r2SCAN+rVV10 gives KNa$_{2}$Ag$_{2}$Br$_{5}$ (space group No. 12) an average volume of potassium atoms by Bader partitioning of 19.9 Å³, an average volume of sodium atoms by Bader partitioning of 9.6 Å³, an average volume of silver atoms by Bader partitioning of 21.0 Å³ and an average volume of bromine atoms by Bader partitioning of 36.5 Å³. DFT-r2SCAN gives MoPt$_{9}$Cu$_{2}$ (space group No. 123) an average volume of molybdenum atoms by Bader partitioning of 11.9 Å³, an average volume of platinum atoms by Bader partitioning of 16.0 Å³ and an average volume of copper atoms by Bader partitioning of 10.1 Å³. r2SCAN+rVV10 predicts that C10H15N3OS (space group P-1) has an average volume of carbon atoms by Bader partitioning of 8.4 Å³, an average volume of hydrogen atoms by Bader partitioning of 6.2 Å³, an average volume of oxygen atoms by Bader partitioning of 17.6 Å³, an average volume of nitrogen atoms by Bader partitioning of 15.9 Å³ and an average volume of sulfur atoms by Bader partitioning of 23.7 Å³. DFT-r2SCAN predicts that Cs$_{2}$ZnOs(CN)$_{6}$ (space group No. 225) has an average volume of cesium atoms by Bader partitioning of 41.2 Å³, an average volume of zinc atoms by Bader partitioning of 8.7 Å³, an average volume of osmium atoms by Bader partitioning of 14.0 Å³, an average volume of carbon atoms by Bader partitioning of 11.1 Å³ and an average volume of nitrogen atoms by Bader partitioning of 20.6 Å³.